First-principles data

Crystal & Space group & Theory & Result & measured \\
\hline
TlAgCdTe$_{3}$ & Cm & r2SCAN+rVV10 & mass density 6.46 g/cc; energy above the convex hull of competing phases 58 meV atom⁻¹; crystal binding energy relative to isolated atoms 2.63 eV per atom & - \\
α-Ti$_{3}$AlC$_{2}$ & - & PBEsol & ΔH$_{f}$ -0.8 eV per atom & - \\
hP12-WB$_{2}$ & P6$_{3}$/mmc & r2SCAN & mass density 12.45 g/cc; energy above the convex hull of competing phases 34 meV atom⁻¹; crystal binding energy relative to isolated atoms 7.12 eV per atom; density of states at the Fermi level 0.25 per eV per atom & WB2 (hexagonal): density = 12.75 g/cm³ \\
HgSnBi$_{2}$ & I$\bar{4}$2d & r2SCAN+rVV10 & calculated energy gap 0.0 eV & - \\
CaCu5-type SrCu$_{5}$ & P6/mmm & r2SCAN & net magnetization 0.0 μB/atom & - \\
ScGa(BO3)2 & R-3 & r2SCAN & mass density 4.16 g/cc; energy above the convex hull of competing phases 0 meV atom⁻¹; crystal binding energy relative to isolated atoms 6.44 eV per atom & - \\
BaPd$_{5}$As$_{2}$ & I4/mmm & r2SCAN & mass density 9.09 g/cc; energy above the convex hull of competing phases 311 meV atom⁻¹; crystal binding energy relative to isolated atoms 3.87 eV per atom; density of states at the Fermi level 0.53 per eV per atom & - \\
stannite-type Cu$_{2}$ZnGeTe$_{4}$ & - & r2SCAN+rVV10 & mass density 6.01 g/cc; energy above the convex hull of competing phases 14 meV atom⁻¹; crystal binding energy relative to isolated atoms 3.21 eV per atom; density of states at the Fermi level 0.04 per eV per atom & density = 6.067 g/cm³ (stannite, 300 K, X-ray) \\
MgAg$_{5}$Hg$_{2}$ & Pbam & r2SCAN & atomic volume 18 Å^3/atom & - \\
BaEr$_{2}$Se$_{4}$ & Pnma & r2SCAN+rVV10 & ΔH$_{f}$ -2.3 eV per atom & - \\
Ca$_{2}$ZnGe$_{2}$ & C2/m & r2SCAN & mass density 4.37 g/cc; energy above the convex hull of competing phases 41 meV atom⁻¹; crystal binding energy relative to isolated atoms 3.32 eV per atom; density of states at the Fermi level 0.13 per eV per atom & - \\
KSrBi$_{2}$ & P4/mmm & r2SCAN & atomic volume 38 Å^3/atom & - \\